First-principles data

Crystal, Case, Theory, Remark, min E_seg vs. substitutional solute in bulk Mo (E_seg < 0: segregation favored) [eV]
Pt at the Σ17 (530)[001] symmetric tilt grain boundary in bcc Mo, one solute atom per 0.87 nm², r2SCAN, this method missed its lab check, -1.39